Calculated properties

According to PBEsol on r2SCAN+rVV10 geometries, an unsupported (001) nanosheet comprising 6 cationic layers of m-ZrO2 (P21/c) (2×1 supercell, non-passivated, 1 Ta_Zr and 1 N_O in each 54 Å² cell, dopants placed in the interior (middle) layers) (remark: not checked against measurements) has a solution energy, taking up monoclinic TaON and giving off monoclinic ZrO2 of 0.552 eV per Ta and a magnitude of the change in the vacuum-level step ΔE_vac due to doping of 0.17 eV. According to PBEsol on r2SCAN+rVV10 geometries, a freestanding Hf0.5Zr0.5O2 membrane with (001) faces and 6 cation layers, derived from the polar oIII polymorph (Pca2_1) (polar axis c, Hf and Zr in alternate planes, 1×2 cell, with 2 × (OH⁻ added on the positive face and H⁺ added on the negative face), doped with 1 Ta for Hf and 1 N for O per 53 Å² cell, dopants in the outermost cation layer at the polarization's negative face) (remark: not checked against measurements) has a solution energy, taking up monoclinic TaON and giving off monoclinic HfO2 of -0.490 eV per Ta.